Computed values

When a Si antisite on the C site next to a Mg-for-Si substitution in 4H-SiC (on the quasi-cubic site of C and the quasi-cubic site of Si, net spin 0 μB at charge 0 and 1 μB at charge -1) is calculated with HSE06 + one-dimensional multiphonon theory (remark: other routes probably dominate; such values missed their lab check badly, and real capture can be far faster), the direct multiphonon capture cross-section at 300 K (electron capture at charge 0) is 1.7e-22 cm², the direct multiphonon capture cross-section at 150 K (electron capture at charge 0) is 6.5e-23 cm², the direct multiphonon capture cross-section at 450 K (electron capture at charge 0) is 6.6e-22 cm², the direct multiphonon capture coefficient at 300 K (electron capture at charge 0) is 3.4e-15 cm³/s, the activation energy of the capture cross-section near 300 K (electron capture at charge 0) is 0.07 eV and the direct multiphonon capture cross-section at 300 K (hole capture at charge -1) is 3.7e-21 cm².

We ran DD-r2SCAN + one-dimensional multiphonon theory with HSE06 coupling on a Si-for-Hf substitution next to a Nb-for-Hf substitution in monoclinic HfO$_{2}$ (M$_{tot}$ = 1 μ_B at q = 0, M$_{tot}$ = 2 μ_B at q = -1, metastable state at q = -1) (remark: from an extrapolated curve; such values missed their lab check badly, and real capture can be far faster) and found that its direct multiphonon capture cross-section at 300 K (electron capture at charge 0) is 5.2e-15 cm².